Computed values

Calculations on VCoSi [F-43m] (under biaxial strain of -2% in the (001) plane) with GGA-PBE yield an orientationally averaged effective hole mass (harmonic average) of 0.660 m_e, a total energy per atom referenced to zero strain of 11.93 meV/atom and a ⟨σ_∥⟩ (tension positive) of -7.322 GPa.
With LDA, we obtain for K2AgAlCl6 [Fm-3m] (remark: doubtful) an orientationally averaged effective hole mass (harmonic average) of 0.991 m_e.
With rSCAN, we obtain for TiSi2O6 [C222] an orientationally averaged effective hole mass (harmonic average) of 2.069 m_e.
Calculations on PbCdS2 [P3m1] (at a pressure of 1.5 GPa) with WC yield an orientationally averaged effective hole mass (harmonic average) of 0.741 m_e.
Calculations on Sn5ZnO6 [Cm] with r²SCAN yield an orientationally averaged effective hole mass (harmonic average) of 0.958 m_e.
Calculations on T1-phase sodium niobate (under biaxial strain of -1.5% in the (001) plane) with MS2 (remark: doubtful) yield an orientationally averaged effective hole mass (harmonic average) of 1.769 m_e.
Calculations on ordered Sn0.5Ge0.5O [Cmc2_1] (at a pressure of 4.5 GPa) with GLLB-SC yield an orientationally averaged effective hole mass (harmonic average) of 1.112 m_e.
Calculations on GaF3 [R-3c] with r²SCAN (remark: doubtful: two programs disagree under PBEsol) yield an orientationally averaged effective hole mass (harmonic average) of 4.589 m_e.